amorphous InGaZnO4, O atom (bonded to 2 In and 1 Ga; 3.51 Å from the defect) at an O vacancy (charge 0; the missing O was bonded to 2 In and 1 Zn; nearest metals In at 1.7 Å, In at 2.0 Å, Zn at 2.6 Å, Ga at 3.4 Å and Ga at 3.7 Å)
functional: r²SCAN
remark: such values missed their lab check; a learned potential made the glass
¹⁷O NMR quadrupolar coupling parameter C_Q: 3.55 MHz
quadrupolar asymmetry parameter η$_{Q}$: 0.31